Computed values

When trigonal HfVS₄ (P3̄m1) (under biaxial strain of -3.6% in the (0001) plane) is calculated with LDA, the spin polarisation near the Fermi level is 4.32 %.

When rhombohedral VAlO₃ (R32) (under biaxial strain of +1.5% in the (0001) plane, other dimensions fixed) is calculated with AM05, the spin polarisation near the Fermi level is 99.99 % and the largest spin moment on one atom is 1.838 μB.

When tetragonal GdCo₂Ge₂ (I4/mmm) is calculated with GGA-PBEsol (remark: doubtful), the spin polarisation near the Fermi level is 7.34 %.

When orthorhombic MnRuCo₂Ni₄ (Pmm2) is calculated with GGA-PBEsol, the spin polarisation near the Fermi level is 6.48 % and the largest spin moment on one atom is 2.861 μB.

When trigonal Mn₃Co₆Ga₂Sb (P3̄m1) is calculated with GGA-PBEsol (remark: doubtful: the average over energy may be far from the value at the Fermi level itself, and can even change the other way), the spin polarisation near the Fermi level is 47.89 %.

We ran optB86b-vdW on rhombohedral HfZr₂VSe₈ (R3m) (at 4 gigapascals) and found that its spin polarisation near the Fermi level is 26.96 % and its largest spin moment on one atom is 1.683 μB.

We ran GGA-PBEsol on Sr2TiRuO6 (P4/mmm) (-1.5% biaxial strain in the (001) plane) (remark: doubtful) and found that its spin polarisation near the Fermi level is 22.06 % and its largest spin moment on one atom is 0.392 μB.

We ran GGA-PBEsol on hexagonal CrNbN₂ (P6̄m2) (moments aligned ferromagnetically) (remark: doubtful) and found that its spin polarisation near the Fermi level is 34.50 %.

When tetragonal ZrVN₂ (P4/mmm) is calculated with r²SCAN (remark: doubtful), the spin polarisation near the Fermi level is 49.99 % and the largest spin moment on one atom is 1.786 μB.

We ran vdW-DF-C09 on orthorhombic Co₃Pt₂Cu₃Al₈ (Pmm2) (remark: doubtful: the smearing may have much effect on the result) and found that its spin polarisation near the Fermi level is 0.63 % and its largest spin moment on one atom is 0.341 μB.

When tetragonal Ba₂TiRuO₆ (P4/mmm) is calculated with GGA-PBEsol (remark: doubtful), the spin polarisation near the Fermi level is 16.48 % and the largest spin moment on one atom is 0.376 μB.

When monoclinic Fe₃Ni₂ (C2/m) (under biaxial strain of -2.4% in the (100) plane) is calculated with GGA-PBEsol (remark: doubtful), the spin polarisation near the Fermi level is -32.09 % and the energy relative to the unstrained cell is 8.306 meV/atom.